First-principles data

When the reaction O-Hf(NEtMe)3* + AcOH → O-Hf(NEtMe)2(OAc)* + HNEtMe (co-reactant's ligand exchange; following O-H* + Hf(NEtMe)4 → O-Hf(NEtMe)3* + HNEtMe; the grafted Hf is bonded to one O and one OH of the surface) on α-cristobalite SiO2(101) with 4.9 single silanols per nm² (1.63 nm² cell) is calculated with ωB97M-V//r2SCAN+rVV10 (remark: r2SCAN+rVV10 missed its lab check on barriers; a higher saddle may lie on the way; other bonds change too; the saddle may be that of another motion), the barrier for the back reaction of the adsorbed products is 1.60 eV.

We ran r2SCAN+rVV10 on the reaction InCH3(g) + H* → InH(CH3)* (insertion in a surface bond) at a surface Ga atom on H-covered GaN(0001) (H on three top atoms in four, 1.05 nm² cell) (remark: not checked against measurements; other bonds change too) and found that its reverse barrier is 1.56 eV.

When an O vacancy near the interface of HfO2/SiO2 on Si(001) (1.1 Å into the amorphous HfO2 from interface 2, the first interface of SiO2 with HfO2, total charge 0, reaction: the O vacancy + H2 → 2 H on its cations) is calculated with r2SCAN+rVV10 (remark: one path at one site in one model; the H2 is bound to the site; a doubtful saddle; no saddle lies above both ends; not checked against measurements), the reverse barrier is 2.49 eV.

We ran HSE on a near-interface Ga dangling bond backed by three N, SiO<sub>2</sub> on the polar faces of GaN (0.7 Å into the GaN from interface 1, the Ga face, (0001), of GaN against SiO2, total charge +1, reaction: Ga-H + H on an anion → bare Ga + H2) (remark: one path at one site in one model; an end point may not be fully relaxed; the end is hardly a minimum; not checked against measurements) and found that its reverse barrier is 0.00 eV and its reaction energy is 0.54 eV.